First-principles data

LDA run on tetragonal ZrCrN2 (space group P4/mmm), under biaxial strain of +1.5% in the (001) plane finished: density of states N(E) averaged over approximately E_F ± 0.2 eV = 0.360 states/eV per atom, average electron speed at the Fermi level = 5.669 10⁵ m/s, spin polarisation in the vicinity of the Fermi level = 25.41 %, maximum local spin moment = 2.897 μB, elastic strain energy = 8.890 meV per atom, mean in-plane stress (negative in compression) = 8.720 GPa
r²SCAN run on C15 ZrMo2 (space group Fd-3m) finished: density of states N(E) averaged over approximately E_F ± 0.2 eV = 0.517 states/eV per atom
PBE run on orthorhombic Zr2VRu3Si3 (space group Amm2) finished: density of states N(E) averaged over approximately E_F ± 0.2 eV = 0.626 states/eV per atom, spin polarisation in the vicinity of the Fermi level = 21.18 %, maximum local spin moment = 1.012 μB
WC run on AuAg2PdIn (space group R3m) finished: density of states N(E) averaged over approximately E_F ± 0.2 eV = 0.311 states/eV per atom
PBEsol run on CoPtCu2 (space group Pmmm) finished: density of states N(E) averaged over approximately E_F ± 0.2 eV = 1.142 states/eV per atom, average electron speed at the Fermi level = 2.581 10⁵ m/s, spin polarisation in the vicinity of the Fermi level = -71.27 %, maximum local spin moment = 1.727 μB
PBEsol run on FeCoPdMn (space group Pmmm) finished: density of states N(E) averaged over approximately E_F ± 0.2 eV = 1.590 states/eV per atom, average electron speed at the Fermi level = 2.531 10⁵ m/s, spin polarisation in the vicinity of the Fermi level = 20.60 %, maximum local spin moment = 2.170 μB
SCAN run on Al (space group Fm-3m) finished: density of states N(E) averaged over approximately E_F ± 0.2 eV = 0.388 states/eV per atom, average electron speed at the Fermi level = 14.57 10⁵ m/s
PBEsol run on Hf2ZrC3 (space group I4/mmm) finished: density of states N(E) averaged over approximately E_F ± 0.2 eV = 0.141 states/eV per atom, Drude ħω_p (ab-plane component) = 3.139 eV, (ρλ)_avg over directions = 32.91 10⁻¹⁶ Ω m², (ρλ)_ab = 33.32 10⁻¹⁶ Ω m², ρλ along the c-axis = 32.12 10⁻¹⁶ Ω m²
LDA run on monoclinic PtSSe (space group C2/m), under biaxial strain of +4.5% in the (010) plane (remark: doubtful: the result may owe much to the strain of another method's geometry) finished: density of states N(E) averaged over approximately E_F ± 0.2 eV = 0.157 states/eV per atom
PBE run on WVS2Te2, atomically thin sheet, in-plane ε_xx = ε_yy = +3% (remark: doubtful) finished: density of states N(E) averaged over approximately E_F ± 0.2 eV = 0.514 states/eV per atom
PBE run on monoclinic NbMo3N4 (space group P2/m) finished: density of states N(E) averaged over approximately E_F ± 0.2 eV = 0.492 states/eV per atom
LDA run on orthorhombic ZrIrSi2 (space group Pmc2_1) (remark: doubtful: the average over energy may be far from the value at the Fermi level itself, and can even change the other way) finished: density of states N(E) averaged over approximately E_F ± 0.2 eV = 0.489 states/eV per atom
PBE run on hexagonal LaInGa (space group P-6m2) finished: density of states N(E) averaged over approximately E_F ± 0.2 eV = 0.555 states/eV per atom, average electron speed at the Fermi level = 4.937 10⁵ m/s
PBEsol run on YGaPSb (space group Pmm2) finished: density of states N(E) averaged over approximately E_F ± 0.2 eV = 0.359 states/eV per atom, average electron speed at the Fermi level = 3.940 10⁵ m/s
PBE run on monoclinic Co2Au2In3Al3 (space group Pm), under biaxial strain of +1.2% in the (001) plane (remark: doubtful) finished: density of states N(E) averaged over approximately E_F ± 0.2 eV = 0.342 states/eV per atom
PBEsol run on monoclinic Co5Pd3 (space group Pm), under biaxial strain of +1% in the (100) plane finished: density of states N(E) averaged over approximately E_F ± 0.2 eV = 0.906 states/eV per atom, spin polarisation in the vicinity of the Fermi level = -63.76 %, maximum local spin moment = 1.831 μB, elastic strain energy = 2.818 meV per atom, mean in-plane stress (negative in compression) = 3.612 GPa
LDA (VWN) run on In (space group Im-3m), started as bcc finished: density of states N(E) averaged over approximately E_F ± 0.2 eV = 0.471 states/eV per atom, average electron speed at the Fermi level = 14.40 10⁵ m/s
PBEsol run on TaMoO4, atomically thin sheet, in-plane ε_xx = ε_yy = +1.5% finished: density of states N(E) averaged over approximately E_F ± 0.2 eV = 0.281 states/eV per atom, elastic strain energy = 10.06 meV per atom, mean normal membrane stress (tension positive) = 4.533 N/m
PW91 run on cubic Au2NiSn (space group F-43m) finished: density of states N(E) averaged over approximately E_F ± 0.2 eV = 0.534 states/eV per atom, average electron speed at the Fermi level = 6.490 10⁵ m/s
vdW-DF-cx run on In4PbSi (space group R3m) finished: density of states N(E) averaged over approximately E_F ± 0.2 eV = 0.414 states/eV per atom
SCAN run on rhombohedral SnSi9 (space group R3m), same cell size and shape as GeSi9 finished: density of states N(E) averaged over approximately E_F ± 0.2 eV = 0.065 states/eV per atom
rev-vdW-DF2 run on cubic CoGe (space group Pm-3m) finished: density of states N(E) averaged over approximately E_F ± 0.2 eV = 0.749 states/eV per atom, spin polarisation in the vicinity of the Fermi level = -44.53 %, maximum local spin moment = 0.765 μB, energy per atom referenced to the P213 structure = 186.4 meV per atom
PBE run on NiZrP2 (space group P4/nmm) finished: density of states N(E) averaged over approximately E_F ± 0.2 eV = 0.432 states/eV per atom
PW91 run on trigonal Cr2WMoN4 (space group P3m1) finished: density of states N(E) averaged over approximately E_F ± 0.2 eV = 0.574 states/eV per atom
GFN1-xTB (tight binding) run on WS2 (space group P-3m1), at 3 GPa finished: density of states N(E) averaged over approximately E_F ± 0.2 eV = 0.358 states/eV per atom, average electron speed at the Fermi level = 4.584 10⁵ m/s, enthalpy with the R3m phase taken as zero = 251.1 meV per atom
PBE run on Cu3Au-type PtNi3 finished: density of states N(E) averaged over approximately E_F ± 0.2 eV = 1.635 states/eV per atom, average electron speed at the Fermi level = 2.508 10⁵ m/s, spin polarisation in the vicinity of the Fermi level = -67.39 %, maximum local spin moment = 0.719 μB
PW91 run on monoclinic FeNi3B4 (space group Cm) finished: density of states N(E) averaged over approximately E_F ± 0.2 eV = 0.372 states/eV per atom, spin polarisation in the vicinity of the Fermi level = 22.10 %, maximum local spin moment = 0.489 μB
PBE+D3(BJ) run on Re2S3Te (space group P3m1) finished: density of states N(E) averaged over approximately E_F ± 0.2 eV = 0.716 states/eV per atom, spin polarisation in the vicinity of the Fermi level = 16.32 %, maximum local spin moment = 0.401 μB
revPBE run on rock-salt MnS (remark: not the ground state) finished: density of states N(E) averaged over approximately E_F ± 0.2 eV = 0.484 states/eV per atom, average electron speed at the Fermi level = 5.433 10⁵ m/s, spin polarisation in the vicinity of the Fermi level = 2.50 %, maximum local spin moment = 4.165 μB; vs measured: ordered moment 5 μB (α, for Mn, 4.2 K)
PBEsol run on tetragonal YNi2P2 (space group I4/mmm) finished: density of states N(E) averaged over approximately E_F ± 0.2 eV = 0.303 states/eV per atom
r²SCAN run on cubic Ba2TiNbO6 (space group Fm-3m) finished: density of states N(E) averaged over approximately E_F ± 0.2 eV = 0.232 states/eV per atom
LDA run on W4Ta3 (space group C2/m) finished: density of states N(E) averaged over approximately E_F ± 0.2 eV = 0.526 states/eV per atom